Computed values

Q: What does PBE give for ordered Sn0.1Ge0.9 in Imm2, No. 44 ((100) in-plane biaxial strain of -3%, no out-of-plane cell relaxation)?
A: The D(E) averaged from about 0.2 eV below to about 0.2 eV above EF is 0.025 states/eV per atom, the E_strained − E_unstrained is 21.92 meV/atom and the average of the two in-plane principal stresses (tension taken as positive) is -4.944 GPa.

Task: estimate the PBE result for hexagonal TiZnO3.
Answer: V/N 10.6 Å³ per atom

Task: estimate the r²SCAN result for PtTi in P213.
Answer: D(E) averaged from about 0.2 eV below to about 0.2 eV above EF 1.052 states/eV per atom

Task: estimate the rSCAN result for ordered CaSe0.25Te0.75 in P-4m2, No. 115.
Answer: calculated band gap 2.89 eV

Task: estimate the MACE-MPA-0 (machine-learned potential) result for ordered Ga0.5Al0.5P in P-4m2, No. 115.
Answer: V/N 20.8 Å³ per atom

Task: estimate the B3LYP result for TiGeSi4N8 in F-43m, No. 216.
Answer: calculated smallest direct gap 4.939 eV

Q: What does PBEsol give for Pd3Au in Pm-3m (on the lattice of Cu3Au) (remark: without LO-TO splitting)?
A: The highest phonon wavenumber at q = 0 (without LO–TO splitting) is 305 cm⁻¹.

Task: estimate the PBE result for PdPt2Fe9 in P4/mmm, No. 123.
Answer: ΔHf -0.03 eV/atom

Q: What does WC give for YSc in P-6m2 (-0.75% uniaxial strain along [0001])?
A: The calculated band gap is 0.00 eV.

Q: What does LDA give for BAs in P6_3/mmc, No. 194 ((0001) in-plane biaxial strain of +3%, no out-of-plane cell relaxation)?
A: The E_strained − E_unstrained is 42.58 meV/atom and the average of the two in-plane principal stresses (tension taken as positive) is 12.23 GPa.

Q: What does PBE+D3 give for GaLaSrO4 in I4mm, No. 107 (+1.5% (110) biaxial strain)?
A: The V/N is 13.7 Å³ per atom.

Q: What does PBE+D3(BJ) give for Hf3S5Se in P3m1, No. 156?
A: The bulk modulus is 40 GPa.

Q: What does rigid-ion Morse (force field) give for SnSiGe2O8 in P2/m, No. 10 (sheared by +2.25% between the [001] and [010] axes)?
A: The E_strained − E_unstrained is 2.132 meV/atom and the shear stress τ is 3.128 GPa.

Q: What does PBEsol give for WHf4Si5 in R-3m, No. 166 (at p = 3 GPa)?
A: The V/N is 17.5 Å³ per atom.

Q: What does PBEsol give for ordered In0.5Ga0.5P in P-4m2, No. 115 (using the InAlP2 cell parameters)?
A: The hole conductivity effective mass (directional harmonic mean) is 0.166 mₑ.

Task: estimate the PBEsol result for Sn2AgCo in Pmn2_1, No. 31.
Answer: D(E) averaged from about 0.2 eV below to about 0.2 eV above EF 0.499 states/eV per atom

Q: What does PBE give for ordered W0.5Mo0.5O3 in P4mm, No. 99 (under uniaxial strain of +0.8% in the [100] direction)?
A: The minimum optical phonon frequency ω_min at the Γ point (imaginary modes negative) is -364.1 cm⁻¹.

Task: estimate the PBE result for Ga3NSb2 in I-4m2.
Answer: V/N 23.3 Å³ per atom

Task: estimate the PBEsol result for GeSb2SeTe3 in Imm2 (remark: doubtful: it includes the strain energy of another functional's geometry).
Answer: ΔHf -0.04 eV/atom

Q: What does PBEsol give for CoMnTe2 in Pmma, No. 51 (-3% (001) biaxial strain)?
A: The D(E) averaged from about 0.2 eV below to about 0.2 eV above EF is 0.796 states/eV per atom, the DOS spin polarization near EF is -1.34 %, the largest local spin magnetic moment μ_spin is 2.261 Bohr magnetons and the average of the two in-plane principal stresses (tension taken as positive) is -5.394 GPa.

Q: What does PBEsol give for TiWSSe3 in P3m1, No. 156 ((0001) in-plane biaxial strain of -4.5%, no out-of-plane cell relaxation)?
A: The D(E) averaged from about 0.2 eV below to about 0.2 eV above EF is 0.307 states/eV per atom.

Q: What does PBEsol give for SnTi2 in P6_3/mmc, No. 194 (remark: doubtful)?
A: The D(E) averaged from about 0.2 eV below to about 0.2 eV above EF is 0.616 states/eV per atom.

Task: estimate the mBJ result for AlIn2BAs4 in Cm, No. 8.
Answer: calculated smallest direct gap 0.221 eV

Task: estimate the PBEsol result for HfZr2TaSi4 in Pmmm.
Answer: D(E) averaged from about 0.2 eV below to about 0.2 eV above EF 0.498 states/eV per atom